{"formula": "CaPb₄Se₃Te₂", "sg": "#8", "xc": "SG4", "remark": "doubtful: it includes the strain energy of another functional's geometry", "mixing energy relative to CaPb₄Te₅ and CaPb₄Se₅ in the I4/m structure [meV/atom]": 21.15}